DFT results

tetragonal BeGaAlSe4 [I-4] by GGA-PBEsol → elastic modulus C13 37.80 GPa, elastic modulus C33 78.77 GPa, elastic modulus C44 42.21 GPa, polycrystalline Poisson's ratio ν (Hill average) 0.243, longitudinal acoustic velocity (polycrystalline average) 4.495 km/s, polycrystalline shear wave velocity 2.618 km/s
hexagonal ZnP2 [P63/mmc] by r²SCAN (remark: doubtful) → density of electronic states g(E) within roughly 0.2 eV on either side of the Fermi level 0.342 states/eV per atom
rhombohedral Cr2MoRu [R-3m] by GGA-PBEsol → B_0 288 GPa
rhombohedral Hf3Al2B4 [R32] by r²SCAN (remark: doubtful: the cell and its end members may not have kept one structure) → ΔE_mix vs. P6/mmm HfB2 and P6/mmm HfAl2 280.1 meV per atom
triclinic MnCr2Se4 [P-1] by r²SCAN (remark: doubtful) → atomic volume 20.3 A^3/atom
cubic LaPt4Ag [F-43m] by PET-MAD-S 1.6 (machine-learned potential) → longitudinal acoustic velocity (polycrystalline average) 3.788 km/s, polycrystalline shear wave velocity 1.883 km/s, Θ_D (elastic) 237.2 K
InB2P3 [P3m1] by SevenNet-0 (machine-learned potential) (remark: without LO-TO splitting) → top zone-centre optical mode 674 cm-1
KPtO6I [P312], +0.75% biaxial strain in the (11-20) plane by SCAN+rVV10 → E(ε) − E(0) 0.180 meV per atom, mean in-plane normal stress in the tension-positive convention 0.750 GPa
tetragonal Na3Hg2In3Te8 [P-4] by r²SCAN → atomic volume 37.6 A^3/atom
tetragonal YRh4P3 [P4/mmm] by GGA-PBEsol (remark: without LO-TO splitting) → top zone-centre optical mode 440 cm-1
hexagonal Sn3Cu2In [P-6m2] by r2SCAN+SOC → atomic volume 21.7 A^3/atom
orthorhombic YAuCuIn [Imm2] by HSE06 → atomic volume 19.8 A^3/atom
cubic MgTiF6 [Fm-3m] by WC (remark: doubtful) → harmonic average of the effective mass of holes over crystal directions 3.069 mₑ
monoclinic Ta8Zr3Nb [C2/m] by HSE06 → atomic volume 19.3 A^3/atom
tetragonal NbAlC [P4/nmm] by GGA-PBEsol (remark: without LO-TO splitting) → top zone-centre optical mode 606 cm-1
Al2PSb [R3m] by GGA-PBEsol → lowest zone-centre optic mode frequency (negative when imaginary) 41.37 cm-1
Zn3WN4 [I-42m] by LDA (remark: doubtful) → harmonic average of the effective mass of holes over crystal directions 0.822 mₑ
orthorhombic V2N [Pnnm] by PET-OMat-S (machine-learned potential) (remark: without LO-TO splitting) → top zone-centre optical mode 658 cm-1
rhombohedral Ti2In2N [R-3m] by GGA-PBEsol → B_0 115 GPa
orthorhombic Sr2OI2 [Ibam], +2% equibiaxial strain in (100) by SCAN+rVV10 → E(ε) − E(0) 3.266 meV per atom, mean in-plane normal stress in the tension-positive convention 0.826 GPa
TiTe3 [P21/m] by vdW-DF3-opt1 → density of electronic states g(E) within roughly 0.4 eV on either side of the Fermi level 0.412 states/eV per atom
tetragonal Ge2SiC [P-4m2] by GFN1-xTB (tight binding) → atomic volume 18.0 A^3/atom
monoclinic ordered Cd0.5Zn0.5Se0.75Te0.25 [Pm] by M08-HX → theoretical smallest direct gap 4.170 eV
trigonal GeSi5C5Sn [P3m1], ε_biax = +1.6% in the (0001) plane, all other strains zero by TM (remark: doubtful: the cell may not be fully relaxed) → density of electronic states g(E) within roughly 0.4 eV on either side of the Fermi level 0.124 states/eV per atom, E(ε) − E(0) 9.621 meV per atom, mean in-plane normal stress in the tension-positive convention 6.439 GPa